{"formula": "SrPtGe2", "sg": "No. 166", "xc": "r2SCAN+rVV10", "N(E) within ~0.2 eV of E_F [states/eV per atom]": 0.293, "Fermi-surface average of v_F [10⁵ m/s]": 7.476}
{"formula": "Mg2SiO4", "sg": "No. 227", "case": "-3.6% biaxial strain in the (001) plane", "xc": "PBEsol", "elastic strain energy [meV/atom]": 30.50, "mean in-plane normal stress in the tension-positive convention [GPa]": -15.40}
{"formula": "Bi4As2Se3", "sg": "No. 164", "case": "-1% uniaxial strain along [1-100]", "xc": "B3LYP", "calculated minimum direct energy gap [eV]": 1.215}
{"formula": "Na3In3SeS5", "sg": "No. 157", "case": "at 0.5 GPa", "xc": "HSE06", "calculated minimum direct energy gap [eV]": 2.882}
{"formula": "Tl2LiYI6", "sg": "No. 225", "xc": "SevenNet-0 (machine-learned potential)", "lowest optical-branch frequency at the BZ center (negative for an imaginary mode) [cm⁻¹]": -33.73}
{"formula": "P2S3", "sg": "Pmn21", "xc": "optB88-vdW", "V/N [Å³ per atom]": 24.7}
{"formula": "La3ZnCd", "sg": "No. 63", "xc": "r2SCAN", "V/N [Å³ per atom]": 30.2}
{"formula": "LaRhZnGe2", "sg": "No. 119", "xc": "PBEsol", "E_form [eV atom⁻¹]": -0.71}